DFT results

an O vacancy near the interface of SiO2 on Si3N4 (model 2), 2.2 Å into the amorphous SiO2 from interface 1, at a site bonded to 2 Si by DFT-HSE06 (remark: one site in one model; one charge is only metastable; this method missed its lab check) => +1/0 trap level above the valence band edge of amorphous Si₃N₄ -0.08 eV, E_CBM(a-Si₃N₄) − ε(+1/0) 4.52 eV, +1/0 trap level above the valence band edge of amorphous SiO₂ 2.64 eV, E_CBM(a-SiO₂) − ε(+1/0) 4.83 eV